rev-vdW-DF2 gives CH$_3$C(CH$_2$)CH$_3$ on Ru(0001) a d(C_ads–Ru_surf), shortest of 2.17 Å, a d(H_ads–Ru_surf), shortest of 2.00 Å, an intramolecular C–H bond length of the adsorbed species of 1.15 Å and a longest intra-adsorbate C-C bond length of 1.51 Å.